Computed values

compound, case, functional, shortest bond length from Sb to Cl [Å], longest bond length from Sb to Cl [Å], shortest bond length from Sb to hydroxide [Å], longest bond length from Sb to hydroxide [Å]
[SbCl3(OH)2]²⁻ dianion in the aqueous phase, singlet complex with a distorted square-pyramidal structure, B3LYP-D4/C-PCM with no outer waters, 2.660, 3.132, 2.028, 2.056